Calculated properties

MoMnIrNi (Pmmm)
functional: r2SCAN
remark: doubtful
calculated band gap: 0.00 eV

Li4ZnN2 (R-3m)
functional: HSE06
calculated band gap: 2.06 eV

Zn2Si2PAs3 (C2), +3% biaxial strain in the (001) plane
functional: LDA
calculated band gap: 0.75 eV

Mo5Ti (C2/m)
functional: HSE06
calculated band gap: 0.00 eV

Li2Se2Sr (P-3m1)
functional: HSE06
calculated band gap: 3.84 eV

CdNi2Sr (R-3m)
functional: PBEsol+DMFT
calculated band gap: 0.00 eV

Be2Ge2P3Sb (C2)
functional: SCAN
calculated band gap: 0.58 eV

zinc-blende calcium oxide
functional: HSE12s
calculated band gap: 4.95 eV
lab value: CaO (rocksalt, Fm-3m): band gap = 6.9 eV

Ba2Ag5AsSe5S (Cm)
functional: r2SCAN
calculated band gap: 0.57 eV

MnPtAg (I4mm)
functional: HSE06
calculated band gap: 0.00 eV

Pb3S3SeSn (R3m)
functional: HSE06
calculated band gap: 0.55 eV

IrO4Pt (Cmmm)
functional: PBEsol+SOC
calculated band gap: 0.00 eV

PdCu4Sn (F-43m)
functional: MVS
calculated band gap: 0.00 eV

β-hafnium molybdate (C2/c), uniaxially strained by -1.5% along [100]
functional: HSE06
calculated band gap: 4.45 eV

BiS6Sb3 (Cm), P = 1 GPa
functional: HSE06+D3(BJ)
calculated band gap: 0.93 eV

Cd2O3Zn (Cc)
functional: SCAN+rVV10
remark: doubtful: the gap is so narrow that the bands may be crossed or inverted
calculated band gap: 0.11 eV

MgYCu4 (F-43m)
functional: HSE06
calculated band gap: 0.00 eV

CoMo3 (Immm), uniaxially strained by +1% along [001]
functional: HISS
calculated band gap: 0.00 eV

In4O8Sn (C2/m)
functional: optB86b-vdW
calculated band gap: 1.14 eV

ordered Hf5Zn0.5Cd0.5 (I4/mmm)
functional: HSE06
calculated band gap: 0.00 eV

V3Zn6Al2Ga (C2/m), -2.25% biaxial strain in the (001) plane, other dimensions held
functional: PBEsol
calculated band gap: 0.00 eV

wurtzite boron phosphide (P63mc)
functional: TM
calculated band gap: 0.81 eV
lab value: BP (zincblende, F-43m): band gap = 2.1 eV (300 K)

InCl3 (indium(III) chloride) (C2/m)
functional: HSE06+D3
calculated band gap: 5.08 eV

F6GeLiRb (P312)
functional: evGW@r2SCAN
calculated band gap: 12.58 eV